First-principles data

Calculations on ThPa3Co4Sn4 [I-42m] with DFT (r2SCAN) yield a room-temperature resistivity of 190 μΩ cm. Calculations on PbNbS2 [P63/mmc] with DFT-PBEsol yield a room-temperature resistivity of 16 μΩ cm. With DFT (r2SCAN), we obtain for LaMg2Si2 [P4/mmm] a room-temperature resistivity of 21 μΩ cm. With DFT (r2SCAN), we obtain for LiPt2Cu [Pmm2] a room-temperature resistivity of 6 μΩ cm.